First-principles data

Q: What does DFT-r2SCAN give for Ti8Co3Cu (C222)?
A: The density ρ is 5.806 g/cm³, the mean NN distance is 2.509 Å, the a-axis lattice constant is 5.039 Å, the lattice parameter b is 8.707 Å, the c is 8.126 Å and the ⟨dNN⟩ (Ti site, 15-fold coordination) is 2.945 Å.

Task: estimate the DFT-r2SCAN result for Rh (Cmcm).
Answer: density ρ 12.25 g/cm³, mean NN distance 2.596 Å, a-axis lattice constant 2.685 Å, lattice parameter b 9.917 Å, c 8.383 Å and shortest interatomic distance involving Rh 2.571 Å
Experimentally, Rh (Fm-3m) has a density of 12.42 g/cm³ (initial density of shock-test samples).

Task: estimate the DFT-r2SCAN result for Ti3CoS6 (R3) (R3 order with 50% unlike pairs).
Answer: density ρ 3.774 g/cm³, mean NN distance 2.402 Å, a-axis lattice constant 5.921 Å and c 34.34 Å

Q: What does DFT-r2SCAN give for RuAgCo2Al4 (I4/mmm)?
A: The density ρ is 7.029 g/cm³, the mean NN distance is 2.480 Å, the a-axis lattice constant is 4.006 Å, the c is 12.80 Å and the ⟨dNN⟩ (Ag site, 8-fold coordination) is 2.668 Å.

Task: estimate the DFT-r2SCAN result for Zr2N2Te (Immm).
Answer: density ρ 5.705 g/cm³, mean NN distance 2.322 Å, a-axis lattice constant 3.744 Å, lattice parameter b 4.123 Å, c 12.75 Å and shortest interatomic distance involving Zr 2.154 Å

Task: estimate the DFT-r2SCAN result for Cd5Be2STe6 (Cm).
Answer: density ρ 5.505 g/cm³, mean NN distance 2.537 Å, a-axis lattice constant 14.41 Å, lattice parameter b 4.363 Å, c 13.28 Å and lattice angle β of the conventional cell 95.67 °

Q: What does DFT-PBEsol give for ZnHfO3 (R3c)?
A: The density ρ is 8.492 g/cm³, the mean NN distance is 2.003 Å, the a-axis lattice constant is 5.264 Å, the c is 14.27 Å and the ⟨dNN⟩ (Hf site, 6-fold coordination) is 2.078 Å.

Task: estimate the DFT-r2SCAN result for Sn2Ge2C3 (R3m).
Answer: density ρ 5.981 g/cm³, mean NN distance 1.989 Å, a-axis lattice constant 3.210 Å, c 78.14 Å and ⟨dNN⟩ (C site, 4-fold coordination) 1.937 Å

Task: estimate the DFT-r2SCAN result for PtPbH6 (R-3m).
Answer: density ρ 8.311 g/cm³, mean NN distance 1.762 Å, a-axis lattice constant 4.775 Å, c 12.40 Å and ⟨dNN⟩ (Pt site, 6-fold coordination) 1.635 Å

Q: What does r2SCAN+D3(BJ) give for CH3PbNO (Pnma)?
A: The density ρ is 4.279 g/cm³, the mean NN distance is 1.502 Å, the a-axis lattice constant is 8.163 Å, the lattice parameter b is 6.782 Å, the c is 7.073 Å and the ⟨dNN⟩ (Pb site, 3-fold coordination) is 1.737 Å.

Task: estimate the DFT-r2SCAN result for NbVPd10 (C2/m).
Answer: density ρ 11.14 g/cm³, mean NN distance 2.721 Å, a-axis lattice constant 7.866 Å, lattice parameter b 7.871 Å, c 6.140 Å and lattice angle β of the conventional cell 108.7 °

Task: estimate the DFT-PBEsol result for FeCo3Si2 (Cm) (Cm atomic arrangement with 53% mixed pairs).
Answer: density ρ 7.704 g/cm³ and mean NN distance 2.331 Å

Q: What does DFT-PBEsol give for SrMnNiSi2 (C2)?
A: The density ρ is 5.214 g/cm³, the mean NN distance is 2.464 Å, the a-axis lattice constant is 5.668 Å, the lattice parameter b is 16.70 Å, the c is 5.908 Å and the lattice angle β of the conventional cell is 118.4 °.

Task: estimate the DFT-r2SCAN result for A15 V3Pt (Pm-3n) (+1% (001) biaxial strain).
Answer: density ρ 10.38 g/cm³, mean NN distance 2.465 Å, minimum first-shell distance around Pt 2.671 Å, maximum first-shell bond length around platinum 2.701 Å and strain component in the direction normal to (001) -0.619 %

Task: estimate the DFT-r2SCAN result for Mn3B (Pnma).
Answer: density ρ 6.195 g/cm³, mean NN distance 2.160 Å, a-axis lattice constant 5.584 Å, lattice parameter b 7.075 Å, c 4.766 Å and ⟨dNN⟩ (B site, 6-fold coordination) 2.178 Å

Q: What does DFT-r2SCAN give for CoAg2PdIn2 (P3m1)?
A: The density ρ is 9.835 g/cm³, the mean NN distance is 2.770 Å, the a-axis lattice constant is 4.549 Å, the c is 5.754 Å and the ⟨dNN⟩ (Pd site, 14-fold coordination) is 3.005 Å.

Task: estimate the DFT-r2SCAN result for B2 NbRu.
Answer: density ρ 10.21 g/cm³, mean NN distance 2.737 Å, a-axis lattice constant 3.160 Å and ⟨dNN⟩ (Nb site, 8-fold coordination) 2.737 Å
Experiment gives it a = 3.185 Å (β austenite, B2, high-temperature phase).

Q: What does DFT-PBEsol give for MnRuPt6 (Fm-3m)?
A: The density ρ is 18.89 g/cm³, the mean NN distance is 2.742 Å, the a-axis lattice constant is 7.755 Å and the ⟨dNN⟩ (Ru site, 12-fold coordination) is 2.742 Å.

Q: What does DFT-r2SCAN give for Mg2Hg2S3Te (R3m)?
A: The density ρ is 5.198 g/cm³, the mean NN distance is 2.546 Å, the a-axis lattice constant is 4.238 Å, the c is 41.50 Å and the average distance from the Mg site to its first coordination shell is 2.592 Å.

Q: What does DFT-r2SCAN give for Ni2PtCu4Al3 (P3m1)?
A: The density ρ is 7.768 g/cm³, the mean NN distance is 2.398 Å, the a-axis lattice constant is 4.024 Å, the c is 9.874 Å and the average distance from the Ni site to its first coordination shell is 2.614 Å.

Q: What does DFT-r2SCAN give for Sc2AsSb (R-3m)?
A: The density ρ is 5.184 g/cm³, the mean NN distance is 2.804 Å, the a-axis lattice constant is 3.997 Å, the c is 19.91 Å and the ⟨dNN⟩ (Sc site, 6-fold coordination) is 2.844 Å.

Task: estimate the r2SCAN+rVV10 result for SnMo2S8 (C2/m).
Answer: density ρ 3.966 g/cm³, mean NN distance 2.265 Å, a-axis lattice constant 10.36 Å, lattice parameter b 7.218 Å, c 6.577 Å and lattice angle β of the conventional cell 105.0 °

Task: estimate the DFT-r2SCAN result for Ta5Fe (Cmmm) (spins alternating (110) planes).
Answer: density ρ 15.74 g/cm³ and mean NN distance 2.728 Å

Task: estimate the DFT-r2SCAN result for NbTa2W5 (Pm).
Answer: density ρ 17.25 g/cm³, mean NN distance 2.760 Å, a-axis lattice constant 5.546 Å, lattice parameter b 4.530 Å, c 5.581 Å and lattice angle β of the conventional cell 109.4 °

Q: What does DFT-r2SCAN give for B1 indium nitride?
A: The density ρ is 8.443 g/cm³, the mean NN distance is 2.331 Å, the a-axis lattice constant is 4.662 Å and the ⟨dNN⟩ (In site, 6-fold coordination) is 2.331 Å.
Experimentally, InN (wurtzite, P63mc) has a density of 6.78 g/cm³.

Q: What does DFT-r2SCAN give for BaPdNiAl5 (Imm2)?
A: The density ρ is 4.758 g/cm³, the mean NN distance is 2.544 Å, the a-axis lattice constant is 4.121 Å, the lattice parameter b is 7.236 Å, the c is 10.24 Å and the ⟨dNN⟩ (Pd site, 7-fold coordination) is 2.545 Å.

Task: estimate the r2SCAN+D3(BJ) result for VNb2S3Se3 (P3m1).
Answer: density ρ 5.255 g/cm³, mean NN distance 2.477 Å, a-axis lattice constant 3.402 Å, c 17.97 Å and ⟨dNN⟩ (V site, 6-fold coordination) 2.439 Å

Q: What does DFT-HSE06 give for cesium tetrabromomanganate(II) (Cs2MnBr4) (I4/mmm) (remark: not the ground state)?
A: The density ρ is 3.993 g/cm³, the mean NN distance is 2.984 Å, the a-axis lattice constant is 5.474 Å, the c is 17.78 Å and the ⟨dNN⟩ (Cs site, 9-fold coordination) is 3.785 Å.
As measured, Cs2MnBr4 (orthorhombic, Pnma) has a density of 3.92 g/cm³ (X-ray density).

Q: What does HSE06+D3 give for IBr3 (P-1)?
A: The density ρ is 3.911 g/cm³, the mean NN distance is 2.609 Å, the a-axis lattice constant is 5.817 Å, the lattice parameter b is 6.443 Å, the c is 8.923 Å and the average distance from the Br site to its first coordination shell is 2.698 Å.

Q: What does DFT-r2SCAN give for Y5ScZn6 (Immm)?
A: The density ρ is 5.566 g/cm³, the mean NN distance is 2.987 Å, the a-axis lattice constant is 4.987 Å, the lattice parameter b is 7.035 Å, the c is 15.00 Å and the ⟨dNN⟩ (Sc site, 8-fold coordination) is 2.948 Å.

Task: estimate the DFT-r2SCAN result for Cu6Ga2BiSb (P-6m2).
Answer: density ρ 8.433 g/cm³, mean NN distance 2.472 Å, a-axis lattice constant 4.376 Å, c 10.11 Å and ⟨dNN⟩ (Ga site, 8-fold coordination) 2.729 Å

Q: What does DFT-PBEsol give for Pb4Te3Se (Pm-3m)?
A: The density ρ is 8.368 g/cm³, the mean NN distance is 3.175 Å, the a-axis lattice constant is 6.350 Å and the ⟨dNN⟩ (Pb site, 6-fold coordination) is 3.175 Å.